H-passivated Si(001)-(2×1) with +1.5% biaxial in-plane strain, neutral As atom on Si's site, 2.44 nm² cell
functional: r²SCAN+rVV10
average As–host bond length for As in the sixth atomic layer: 2.44 Å
mean length of the As atom's bonds to the host (in the ninth atomic layer): 2.44 Å
mean length of the As atom's bonds to the host (in the top atomic layer, without that site's H): 2.44 Å